transition-state theory on HSE06-D3(BJ)//r2SCAN+rVV10 gives the reaction [C4H10O2Si]H* + HfCl4 → [C4H10O2Si]HfCl3* + HCl at a full inhibitor layer of butyltrihydroxysilane (bound by Si(nBu)(OH)3 + H* → SiC4H11O2* + H2O; 2.8 per nm²), less one molecule per cell, on amorphous SiO2 with 4.1 OH/nm² (surface cell area 1.45 nm², p = 10 Pa) (remark: not checked against measurements; one patch of a glass that a learned potential made; the slab has a lower form; with estimated vibrations) a log10(k/s⁻¹) from the adsorbed state at 250 °C of 5.4.
transition-state theory on ωB97M-V//r2SCAN+rVV10 predicts that the reaction Ru(tmm)(CO)3 → Ru(tmm)(CO)2* + CO (Ru(tmm)(CO)3 = tricarbonyl(trimethylenemethane)ruthenium) at a full inhibitor layer of methanesulfonic acid (bound by MeSO3H + NH2* → CH3SO3* + NH3; 3.4 per nm²) on amorphous Si3N4 with 4.3 NH2 and 4.3 NH per nm² (1.16 nm² cell, gas at 10 Pa) (remark: not checked against measurements; from a constrained structure, not a true saddle; its edge-sharing tetrahedra may be unusually reactive; one patch of a glass that a learned potential made; the slab has a lower form; with estimated vibrations) has a log10(k/s⁻¹) from the adsorbed state at 250 °C of -22.1.